Calculated properties

Compound	System	Method	Remark	min. Al-O bond distance [Å]	Maximum bond distance r_max(Al–O) [Å]
clean α-Al2O3(0001)	surface Al atom (bonded to 5 O; 1.6 Å below the adsorbate-free surface's top heavy atom; one of 2 alike) beside intact adsorbed MoOCl4, adsorbed at a surface density of 0.73 × 10¹⁴ per cm²	r²SCAN+rVV10	partly dissociated, with a bond stretched by over 18%; a bond of the surface opens	1.78	1.87